Calculated properties

ZrV2N3 (P-3m1)
functional: optB88-vdW
energy of formation: -1.41 eV/atom

Ag1 Li1 O6 Ta2 (#146)
functional: PBE
remark: doubtful: it includes the strain energy of another functional's geometry
energy of formation: -2.39 eV/atom

GeSiCSn (P3m1)
functional: MACE-MPA-0 (machine-learned potential)
energy of formation: 0.40 eV/atom

Bi1 N4 O4 Ta3 (#8)
functional: rSCAN
energy of formation: -1.53 eV/atom